Simulation summary

ωB97X-D3(BJ) gives the reactant adduct in the vapor-phase ligand-exchange step CoCl2 + SiH2Cl2 → CoHCl + SiHCl3 (quartet) an entropy change from the isolated reactants at 298 K and 1 bar of -132.1 J/(mol K), a length of the extra cobalt-chlorine bond connecting the two reaction partners of 2.45 Å, a Mayer bond order of the extra cobalt–chlorine bond connecting the two reactant fragments of 0.38, a q_Hirshfeld (first reactant fragment) of -0.16 e and a total spin population on the atoms of the first reactant of 2.94.
ωB97X-D3(BJ) predicts that the product complex (PC) for the ligand exchange SiHCl(CH3)2(g) + Al(CH3)3(g) → SiH(CH3)3(g) + Al(CH3)2Cl(g) (singlet) has an entropy change from the isolated reactants at 298 K and 1 bar of -162.3 J/(mol K), a length of the extra silicon-aluminum bond connecting the two reaction partners of 3.17 Å, a Mayer bond order of the extra silicon–aluminum bond connecting the two reactant fragments of 0.12, a length of the extra hydrogen-aluminum bond connecting the two reaction partners of 1.89 Å, a Mayer bond order of the extra hydrogen–aluminum bond connecting the two reactant fragments of 0.22 and a q_Hirshfeld (first reactant fragment) of -0.02 e.
ωB97X-D3(BJ) gives the reactant complex of the gas-phase ligand exchange NbBr5 + Al(N(CH3)2)3 → Nb(N(CH3)2)Br4 + Al(N(CH3)2)2Br (singlet) an entropy change from the isolated reactants at 298 K and 1 bar of -180.4 J/(mol K), a length of the extra niobium-hydrogen bond connecting the two reaction partners of 2.13 Å, a Mayer bond order of the extra niobium–hydrogen bond connecting the two reactant fragments of 0.16 and a q_Hirshfeld (first reactant fragment) of 0.08 e.
ωB97X-D3(BJ) predicts that the reactant complex of the gas-phase protolysis Rh(C2H4)2Cp + HBr → Rh(C2H4)2Br + CpH (singlet) has an entropy change from the isolated reactants at 298 K and 1 bar of -147.5 J/(mol K) and a q_Hirshfeld (first reactant fragment) of 0.06 e.
ωB97X-D3(BJ) predicts that the product complex of the gas-phase protolysis Rh(EtCp)(CO)2 + CH3CH2OH → Rh(CH3CH2O)(CO)2 + EtCpH (singlet; EtCpH: 1-ethylcyclopentadiene) has an entropy change from the isolated reactants at 298 K and 1 bar of -171.2 J/(mol K) and a q_Hirshfeld (first reactant fragment) of 0.27 e.
ωB97X-D3(BJ) predicts that the reactant complex of the gas-phase ligand exchange Al(CH3)2Cl + SiH(CH3)3 → AlH(CH3)Cl + Si(CH3)4 (singlet) has an entropy change from the isolated reactants at 298 K and 1 bar of -153.6 J/(mol K), a length of the extra aluminum-silicon bond connecting the two reaction partners of 3.17 Å, a Mayer bond order of the extra aluminum–silicon bond connecting the two reactant fragments of 0.12 and a q_Hirshfeld (first reactant fragment) of -0.17 e.
ωB97X-D3(BJ) gives an intermediate formed when VOCl3 undergoes gas-phase ligand exchange with Al(C2H5)3 to yield VO(C2H5)Cl2 and Al(C2H5)2Cl (singlet, whose only reacting bonds are the old V-Cl and the new V-C) an entropy change from the isolated reactants at 298 K and 1 bar of -192.5 J/(mol K), a length of the extra oxygen-aluminum bond connecting the two reaction partners of 1.83 Å, a Mayer bond order of the extra oxygen–aluminum bond connecting the two reactant fragments of 0.69 and a q_Hirshfeld (first reactant fragment) of -0.29 e.
ωB97X-D3(BJ) gives the prereactive complex in the gas-phase abstraction reaction of Hf(CH3O)4 with OH forming Hf(CH3O)3(HCHO) and H2O (doublet) an entropy change from the isolated reactants at 298 K and 1 bar of -127.0 J/(mol K), a length of the extra hafnium-oxygen bond connecting the two reaction partners of 2.00 Å, a Mayer bond order of the extra hafnium–oxygen bond connecting the two reactant fragments of 0.96, a q_Hirshfeld (first reactant fragment) of 0.26 e and a total spin population on the atoms of the first reactant of 0.99.
ωB97X-D3(BJ) (ωB97X-V for some structures) gives the product complex (PC) for the ligand exchange MoO2(C2H5)Cl(g) + Zn(C2H5)2(g) → MoO2(C2H5)2(g) + Zn(C2H5)Cl(g) (singlet) an entropy change from the isolated reactants at 298 K and 1 bar of -194.3 J/(mol K).
ωB97X-D3(BJ) predicts that the reactant complex of the gas-phase abstraction Cu(P(CH3)3)(acac) + NH2 → Cu(P(CH2)(CH3)2)(acac) + NH3 (doublet; acac: acetylacetonate) has an entropy change from the isolated reactants at 298 K and 1 bar of -154.6 J/(mol K), a length of the extra copper-nitrogen bond connecting the two reaction partners of 1.89 Å, a Mayer bond order of the extra copper–nitrogen bond connecting the two reactant fragments of 0.88, a q_Hirshfeld (first reactant fragment) of 0.35 e and a total spin population on the atoms of the first reactant of 0.78.
ωB97X-D3(BJ) gives the prereaction complex for gas-phase formation of SiF2(OCH3)2 and CH3OH from SiF(OCH3)3 and HF by protonolysis (singlet) an entropy change from the isolated reactants at 298 K and 1 bar of -116.1 J/(mol K) and a q_Hirshfeld (first reactant fragment) of 0.12 e.
ωB97X-D3(BJ) predicts that the reactant complex of the gas-phase oxidative addition RhCp + H2S → RhHCp(SH) (triplet) has an entropy change from the isolated reactants at 298 K and 1 bar of -118.8 J/(mol K), a q_Hirshfeld (first reactant fragment) of -0.13 e and a total spin population on the atoms of the first reactant of 1.92.